Computed values

Within r²SCAN ΔSCF on r²SCAN+rVV10 geometries, a surface F atom (bonded to Al, and to In of the adsorbate; 0.1 Å below the adsorbate-free surface's top heavy atom; one of 2 alike) beside reacted InMe3 (split into C2H6In (on F) and CH3 (on Al)) on amorphous Al2O3 bearing 7.2 fluorine atoms per square nanometer (coverage 0.90 per nm²) (remark: its lab check passed, but had no case like this; one small patch, and a learned potential made the glass; the surface is metastable, as it has a lower form; other products may be lower) is found to have a F 1s core-level binding energy (CLBE, from the surface's pre-adsorption vacuum level, aligned to one measured peak) of 692.60 eV.